Calculated properties

Crystal & Case & Theory & Remark & Isotropic Zr-91 hyperfine coupling constant of the atom with the largest spin density, charge state +1 [MHz] \\
\hline
V_O near the interface of orthorhombic Hf₀.₅Zr₀.₅O₂ with its (100) face on amorphous Al₂O₃ & d = 2.8 Å from interface 2 into the orthorhombic Hf₀.₅Zr₀.₅O₂ layer, nearest neighbours 2 Hf, 2 Zr & HSE06 & one site in one model; this method missed its lab check & -58.9 \\